DFT results

Compound	Symmetry	Case	Theory	Energy of the first plasmon for the polarisation of highest conductivity or averaged over polarisations [eV]
Heusler LuPd2In	-	wavelength: 633, thickness: 10	PBEsol, for the best-conducting or the mean polarisation	12.55
C1 Se2 Ta2	P-3m1	-	r²SCAN, for the best-conducting or the mean polarisation	22.06